Computed values

When the reaction AlH2(CH3CH(CH3)O)* → AlH2* + CH3CH(CH3)O* on Al-terminated Al3Ti(110) is calculated with harmonic transition-state theory on optB88-vdW//rev-vdW-DF2 (remark: the same calculation in rev-vdW-DF2 missed its lab check on barriers), the log10(k_f/s⁻¹) at 200 °C is 7.8, the log10(k_f/s⁻¹) at 300 °C is 8.6, the log10(k_f/s⁻¹) at 400 °C is 9.2, the log10(k_rev/s⁻¹) at 300 °C, per site at unit coverages is 12.0 and the base-10 logarithm of the reactive sticking coefficient at 300 °C is 0.0.
We ran harmonic transition-state theory on optB88-vdW//rev-vdW-DF2 on the reaction CH3F* → CH3* + F* on Al-terminated Al3Ta(110) (remark: the same calculation in rev-vdW-DF2 missed its lab check on barriers) and found that its log10(k_f/s⁻¹) at 200 °C is 9.3, its log10(k_f/s⁻¹) at 300 °C is 10.0, its log10(k_f/s⁻¹) at 400 °C is 10.4, its log10(k_rev/s⁻¹) at 300 °C, per site at unit coverages is -10.4 and its base-10 logarithm of the reactive sticking coefficient at 300 °C is -2.2.
We ran harmonic transition-state theory on RPBE//rev-vdW-DF2 on the reaction Mo(N(CH3)2)4* → Mo(N(CH3)2)3* + N(CH3)2* on Mo(110) precovered with 24.0 B per nm² (lateral cell area: 1.75 nm²) (remark: the saddle has no imaginary mode on a rigid slab; the surface itself rearranges; the search may have missed a lower arrangement of the layer; may be too fast, as any rise to the separated fragments isn't counted) and found that its log10(k_f/s⁻¹) at 200 °C is 13.0, its log10(k_f/s⁻¹) at 300 °C is 13.1, its log10(k_f/s⁻¹) at 400 °C is 13.1 and its base-10 logarithm of the reactive sticking coefficient at 300 °C is -5.0.
We ran harmonic transition-state theory on rev-vdW-DF2 on the elementary step AlH2(N(CH3)3)* → AlH(N(CH3)3)* + H* over the Co(0001) slab (remark: this method missed its lab check on barriers) and found that its log10(k_f/s⁻¹) at 200 °C is 13.0, its log10(k_f/s⁻¹) at 300 °C is 13.1, its log10(k_f/s⁻¹) at 400 °C is 13.1 and its log10(k_rev/s⁻¹) at 300 °C, per site at unit coverages is 11.9.
We ran harmonic transition-state theory on optB88-vdW//rev-vdW-DF2 on the reaction Ir(MeCp)(cod)* → Ir(cyclo[CCH2CH2CHCHCH2CH2CH])(MeCp)* + H* on Ir(111) precovered with 0.6 (MeCp) per nm² (1.61 nm² cell, cod: 1,5-cyclooctadiene) (remark: the same calculation in rev-vdW-DF2 missed its lab check on clean surfaces' barriers; may be too fast, as any rise to the separated fragments isn't counted) and found that its log10(k_f/s⁻¹) at 200 °C is 4.3, its log10(k_f/s⁻¹) at 300 °C is 5.6 and its log10(k_f/s⁻¹) at 400 °C is 6.4.
We ran harmonic transition-state theory on optB88-vdW//rev-vdW-DF2 on the reaction RhCl(CO)2* + Al* → Rh(CO)2* + AlCl* on Rh(211) (remark: the same calculation in rev-vdW-DF2 missed its lab check on barriers; a lower path, on which other bonds change too, may exist) and found that its base-10 logarithm of the per-site forward rate constant in s⁻¹ at 200 °C and unit coverages is 10.7, its base-10 logarithm of the per-site forward rate constant in s⁻¹ at 300 °C and unit coverages is 11.1, its base-10 logarithm of the per-site forward rate constant in s⁻¹ at 400 °C and unit coverages is 11.3 and its log10(k_rev/s⁻¹) at 300 °C, per site at unit coverages is 6.6.
We ran harmonic transition-state theory on optB88-vdW//rev-vdW-DF2 on the reaction BHCl* → BH* + Cl* on Ru(0001) (remark: the same calculation in rev-vdW-DF2 missed its lab check on barriers) and found that its log10(k_f/s⁻¹) at 200 °C is 8.9, its log10(k_f/s⁻¹) at 300 °C is 9.6, its log10(k_f/s⁻¹) at 400 °C is 10.0 and its log10(k_rev/s⁻¹) at 300 °C, per site at unit coverages is 4.6.
When dissociation of adsorbed H2O into adsorbed OH and an adsorbed H atom on Si-terminated IrSi(011) (axes b < a < c) is calculated with harmonic transition-state theory on rev-vdW-DF2 (remark: this method missed its lab check on barriers), the log10(k_f/s⁻¹) at 200 °C is 11.5, the log10(k_f/s⁻¹) at 300 °C is 11.6, the log10(k_f/s⁻¹) at 400 °C is 11.7, the log10(k_rev/s⁻¹) at 300 °C, per site at unit coverages is 3.2 and the base-10 logarithm of the reactive sticking coefficient at 300 °C is 0.0.
We ran harmonic transition-state theory on optB88-vdW//rev-vdW-DF2 on the bond scission of adsorbed HCOO that gives CO2* and H* on nickel (111) (remark: the same calculation in rev-vdW-DF2 missed its lab check on barriers) and found that its log10(k_f/s⁻¹) at 200 °C is 2.9, its log10(k_f/s⁻¹) at 300 °C is 4.7, its log10(k_f/s⁻¹) at 400 °C is 6.0 and its log10(k_rev/s⁻¹) at 300 °C, per site at unit coverages is 3.4.
When the reaction SiN(CH3)2* + H* → HN(CH3)2* + Si* on Si-terminated hexagonal MoSi2(10-11) is calculated with harmonic transition-state theory on RPBE//rev-vdW-DF2 (remark: the saddle is only one stage's, and another may be higher; DFT didn't follow the whole path), the base-10 logarithm of the per-site forward rate constant in s⁻¹ at 200 °C and unit coverages is -0.2, the base-10 logarithm of the per-site forward rate constant in s⁻¹ at 300 °C and unit coverages is 2.2, the base-10 logarithm of the per-site forward rate constant in s⁻¹ at 400 °C and unit coverages is 3.8 and the log10(k_rev/s⁻¹) at 300 °C, per site at unit coverages is 6.9.
We ran harmonic transition-state theory on RPBE//rev-vdW-DF2 on the reaction Al(MeCp)(CH3)* → Al(MeCp)* + CH3* on Al/Sc-terminated Al3Sc(111) and found that its log10(k_f/s⁻¹) at 200 °C is 6.9, its log10(k_f/s⁻¹) at 300 °C is 8.0, its log10(k_f/s⁻¹) at 400 °C is 8.7 and its log10(k_rev/s⁻¹) at 300 °C, per site at unit coverages is 3.9.
When Mo(NH)(PF3)3(ad) → MoN(PF3)3(ad) + H(ad) on β-Mo2N(001) (Mo/N-terminated) is calculated with harmonic transition-state theory on rev-vdW-DF2 (remark: this method missed its lab check on barriers), the log10(k_f/s⁻¹) at 200 °C is 2.8, the log10(k_f/s⁻¹) at 300 °C is 4.7 and the log10(k_f/s⁻¹) at 400 °C is 6.1.
When the Langmuir–Hinshelwood reaction of TaNBr2* with H* yielding TaNBr* and HBr* on N-terminated epsilon-TaN(10-11) is calculated with harmonic transition-state theory on rev-vdW-DF2 (remark: this method missed its lab check on barriers; only an estimate, as no saddle converged), the base-10 logarithm of the per-site forward rate constant in s⁻¹ at 200 °C and unit coverages is -13.5, the base-10 logarithm of the per-site forward rate constant in s⁻¹ at 300 °C and unit coverages is -8.6 and the base-10 logarithm of the per-site forward rate constant in s⁻¹ at 400 °C and unit coverages is -5.2.
When Ti(NH3)I2* dissociation to Ti(NH2)I2* + H* on the TiN(100) surface exposing both N and Ti is calculated with harmonic transition-state theory on r2SCAN+rVV10//rev-vdW-DF2 (remark: the same calculation in rev-vdW-DF2 missed its lab check on barriers), the log10(k_f/s⁻¹) at 200 °C is 7.4, the log10(k_f/s⁻¹) at 300 °C is 8.2, the log10(k_f/s⁻¹) at 400 °C is 8.7 and the log10(k_rev/s⁻¹) at 300 °C, per site at unit coverages is 1.9.
When the reaction cyclo[CH(SiI)CHCHCHCH]* → (Cp)* + SiI* on Co/Si-terminated CoSi(100) is calculated with harmonic transition-state theory on r2SCAN+rVV10//rev-vdW-DF2 (remark: the same calculation in rev-vdW-DF2 missed its lab check on barriers; the slab's lower magnetic state isn't used), the log10(k_f/s⁻¹) at 200 °C is 3.4, the log10(k_f/s⁻¹) at 300 °C is 5.3, the log10(k_f/s⁻¹) at 400 °C is 6.7 and the log10(k_rev/s⁻¹) at 300 °C, per site at unit coverages is 6.3.
We ran harmonic transition-state theory on optB88-vdW//rev-vdW-DF2 on C2H5* → C2H4* + H* on C49 TiSi2(021) (Si-terminated, a < c < b setting) (remark: the same calculation in rev-vdW-DF2 missed its lab check on barriers) and found that its log10(k_f/s⁻¹) at 200 °C is -3.3, its log10(k_f/s⁻¹) at 300 °C is -0.5, its log10(k_f/s⁻¹) at 400 °C is 1.4 and its log10(k_rev/s⁻¹) at 300 °C, per site at unit coverages is 2.5.